DFT results

The (110) surface of MgTi2Mo in P4/mmm (11.4 Å film) was studied in PET-OMAD-S (machine-learned potential), where its surface energy equals 1.70 J/m².
Ag<sub>Pd</sub> (site 4 of 4) in tetragonal BiPd<sub>9</sub>Fe<sub>2</sub> in P4/mmm (1 in 18) was studied in PBEsol, where its electronic DOS in a window of about ±0.4 eV centered on the Fermi energy equals 0.863 states/eV per atom, its DOS spin polarization near E<sub>F</sub> equals -44.08 %, its net spin magnetic moment per cell equals 17.5 Bohr magnetons and its maximum site-projected spin moment equals 3.385 Bohr magnetons.
Within r²SCAN, Zn<sub>Pd</sub> (next to 7 Ge and 1 Pd) in rhombohedral Pd<sub>3</sub>Ge<sub>4</sub> in R-3m (1 in 12) is found to have a cell parameter a of 3.959 Å, a c of 27.04 Å, a mean dopant–neighbour distance over the 8 closest atoms of 2.643 Å and a relative change in mean atomic volume of 0.454 %.
orthorhombic InAlCdO<sub>4</sub> in Imma was studied in PBEsol, where its E<sub>form</sub> equals -1.97 eV per atom.
Sb<sub>Ni</sub> (6-fold site) in hexagonal Mo<sub>3</sub>Ni<sub>2</sub>O<sub>8</sub> in P6<sub>3</sub>mc (1 in 4) was studied in PBEsol (remark: doubtful: the cells may differ in a second way, such as a distortion that only some of them made, so their differences needn't come from the stated change), where its cell parameter a equals 5.727 Å, its c equals 10.65 Å, its mean dopant–neighbour distance over the 6 closest atoms equals 2.324 Å and its relative change in mean atomic volume equals 9.535 %.
Within HSE06, a neutral La interstitial in Mg2LaZn4 in I4/mmm (28-atom cell, from the pure elements) (remark: doubtful: it includes the strain energy of another functional's geometry) is found to have a defect formation enthalpy ΔH<sub>f</sub> of 5.46 eV.
monoclinic Zn<sub>3</sub>Be<sub>2</sub>SSe<sub>4</sub> in Cm was studied in HISS, where its calculated smallest valence-to-conduction band gap at the same k-point equals 3.724 eV and its orientationally averaged effective hole mass (harmonic average) equals 0.391 m₀.
Within PET-OMat-S (machine-learned potential), Se<sub>B</sub> in cubic KB<sub>6</sub> in Pm-3m (1 in 24) is found to have a ΔE<sub>sub</sub> of 0.11 eV.